Simulation summary

Calculations on gaseous Mg(NMe2)(OH) (name: (dimethylamido)(hydroxo)magnesium) with binary-encounter-Bethe (BEB) theory on G0W0 levels//ωB97X-D3(BJ) (remark: not checked against measurements) yield a total electron-impact ionization cross section at 50 eV of 13.2 Å², a total electron-impact ionization cross section at 70 eV of 13.8 Å², a total electron-impact ionization cross section at 100 eV of 13.4 Å², a total electron-impact ionization cross section at 200 eV of 10.6 Å², a total electron-impact ionization cross section at 500 eV of 6.20 Å² and a total electron-impact ionization cross section at 1000 eV of 3.75 Å².
Calculations on the etch step (*Ge)Si(OH)3 + H2O(g) → *GeH + Si(OH)4(g) (H2O breaking the last Si-Ge back bond) on Ge(111), with one H on each top Ge atom (1.25 nm² cell) with transition-state theory on HSE06-D3(BJ)//r²SCAN+rVV10 with a ωB97M-V cluster correction (remark: r2SCAN+rVV10 missed its lab check on barriers) yield a log10 of the rate of crossing the barrier in s⁻¹ (from the gas at 1 Torr, per free site, 25 °C) of -12.1, a log10 of the rate of crossing the barrier in s⁻¹ (from the gas at 1 Torr, per free site, 250 °C) of -6.1, a log10 of the rate of crossing the barrier in s⁻¹ (from the gas at 1 Torr, per free site, 600 °C) of -2.8, a log10 of the rate constant of crossing the barrier in s⁻¹ (from the adsorbed state, 25 °C) of -8.4, a log10 of the rate constant of crossing the barrier in s⁻¹ (from the adsorbed state, 250 °C) of 0.4 and a log10 of the rate constant of crossing the barrier in s⁻¹ (from the adsorbed state, 600 °C) of 5.0.
Calculations on Ta at the Σ9 (111)/(-1-15) asymmetric [1-10] tilt boundary of an fcc Cu bicrystal (Γ = 1/1.00 atoms/nm²) with RPBE (remark: the same calculation in r2SCAN missed its lab check) yield a segregation energy from a substitutional site in bulk Cu (negative if bound) (most stable site) of -0.35 eV.
With HSE06 hybrid DFT, we obtain for the nitrogen–sulfur complex (N_Si–S_Si) in diamond cubic Si (charge 0, spin 1/2, about C3v symmetry, nucleus: N with 3 Si at 1.83 Å, part of the defect, 4.48 Å from the atom with the most spin) (remark: the cell is far too small for this state; sensitive to the k-mesh) a net p spin on the atom (in its PAW sphere) of 0.003 electrons.
Calculations on GeH4 adsorbed on α-cristobalite SiO2(101) with 4.9 F per nm² (coverage 0.61 per nm², intact) with r²SCAN+rVV10 (remark: not checked against measurements) yield an adsorption energy (negative if bound) of -0.21 eV.
Calculations on a surface Ta atom (bonded to 10 Ta, and to B of the adsorbate; level with the adsorbate-free surface's top heavy atom; Ta-Ta 2.80 to 3.33 Å, Ta-adsorbate B 2.72 Å) beside reacted BCl3 (split into BCl (on Ta) and 2 × Cl (on Ta)) on pristine tantalum (110) substrate (adsorption density 0.81 nm⁻²) with PBEsol ΔSCF on r²SCAN+rVV10 geometries (remark: its lab check passed, but had no case like this; other products may be lower) yield a core-level Ta 4f7/2 binding energy (from the Fermi level, calibrated to one measured line) of 22.00 eV and a core-level Ta 4f7/2 binding-energy shift (relative to the substrate's own line) of 0.44 eV.
With RPBE//rev-vdW-DF2, we obtain for the dissociation of adsorbed CHCC to adsorbed CH and C2 on N-terminated ε-TaN(10-11) an activation barrier from the adsorbed reactant of 1.30 eV.
Calculations on an ordered monolayer of the thiol C6H5F9S (R-SH → RS* + ½ H2, R = 1H,1H,2H,2H-perfluorohexyl) on bare RuAl(110) (3.19 molecules per nm², 2 per cell) with rev-vdW-DF2 (remark: r2SCAN+rVV10's magnetism here may be an artefact) yield a number of gauche bonds in the tails of 0 per cell, a mean number of bonds to the surface of 2 per molecule and a mean bond length from the molecule's S to the surface's Ru of 2.33 Å.
Calculations on an O atom (bonded to 2 In and 2 Zn at 2.03 to 2.32 Å) in amorphous In-Ga-Zn-O (In:Ga:Zn = 5:1:3) (pristine, quenched model 6) with r2SCAN meta-GGA (remark: such values missed their lab check; a learned potential made the glass; the sign means little, as η is near 1) yield a quadrupole coupling C_Q of ¹⁷O of 2.24 MHz and a field-gradient asymmetry η of 0.94.
Calculations on an In atom (bonded to 5 O; 3.11 Å from the defect) at an O vacancy (charge +2; the missing O was bonded to 2 In and 1 Ga; nearest metals Ga at 2.1 Å, In at 2.2 Å, In at 2.3 Å, In at 3.1 Å and Zn at 3.4 Å) in amorphous In-Ga-Zn oxide (In:Ga:Zn = 3:1:1) with r2SCAN meta-GGA (remark: such values missed their lab check, which had only other elements; a learned potential made the glass) yield a quadrupole coupling C_Q of ¹¹⁵In of -126 MHz and a field-gradient asymmetry η of 0.85.
With RPBE on rescaled r²SCAN geometries, we obtain for a free-standing (0001) nanofilm (thickness 1.48 nm) of VSi2 in P6_222 (7-atomic-layer-thick film) a largest atomic magnetic moment of 1.17 μB, a lowest atomic magnetic moment (negative if opposed to the largest) of -0.01 μB and a net sum of the atomic magnetic moments (per 21-atom cell) of 2.78 μB.
Calculations on a bilayer of SnSSe (Se-Sn-S from the bottom) on SnS2 in AbC CaB stacking (sites lettered from the bottom, anions in capitals, strained to a common lattice) with optB86b-vdW (remark: not checked against measurements) yield an electrostatic potential step (vacuum above minus below) of -343.4 mV.
With transition-state theory with Eckart tunneling on r²SCAN-D4//ωB97X-D3(BJ), we obtain for the gas-phase oxidative addition WCp2 + SiH4 → WH(SiH3)Cp2 (remark: the same calculation in ωB97M-V missed its lab check on rates; spin-contaminated; needs a change of spin, so may be far slower; another path, which needs no crossing of spins, may set the rate; may be far slower at low pressure; strong spin-orbit coupling is left out) a log10 of the rate constant in cm³ molecule⁻¹ s⁻¹ (100 °C, singlet path, high-pressure limit) of -16.9, a log10 of the rate constant in cm³ molecule⁻¹ s⁻¹ (200 °C, singlet path, high-pressure limit) of -15.9, a log10 of the rate constant in cm³ molecule⁻¹ s⁻¹ (300 °C, singlet path, high-pressure limit) of -15.3 and a log10 of the rate constant in cm³ molecule⁻¹ s⁻¹ (400 °C, singlet path, high-pressure limit) of -14.8.
Calculations on gaseous GaMe2(CH2tBu) (name: dimethyl(neopentyl)gallium) with binary-encounter-Bethe (BEB) theory on G0W0 levels//ωB97X-D3(BJ) (remark: not checked against measurements) yield a total electron-impact ionization cross section at 70 eV of 24.8 Å², a total electron-impact ionization cross section at 100 eV of 24.0 Å², a total electron-impact ionization cross section at 200 eV of 19.0 Å², a total electron-impact ionization cross section at 500 eV of 11.3 Å² and a total electron-impact ionization cross section at 1000 eV of 6.91 Å².
With PBE0-D3(BJ)/SMD//B3LYP-D4, we obtain for aqueous-phase scission of the silicon–oxygen bond in Si(OH)3-OSi(OH)3 (a molecular model for SiO2) by H3PO4 (1 explicit waters added, 1 mol/L etchant, associative (A) path, not the lowest-lying path found) (remark: this method missed its lab check) a Gibbs energy barrier at 25 °C (largest rise from the reactants or any minimum reached first) of 82.7 kJ/mol.
Calculations on the etch step (*N)2(*NH)SiCl + HF(g) → (*N)2SiClF + *NH2 (HF breaking the Si-N back bond (to *NH)) on β-Si3N4(0001) with a mixed termination of 6.0 NH and 6.0 Cl per nm² (1.50 nm² supercell) with HSE06-D3(BJ)//r²SCAN+rVV10 with a ωB97M-V cluster correction (remark: not checked against measurements) yield an adsorption energy before reaction (negative if bound) of -0.14 eV.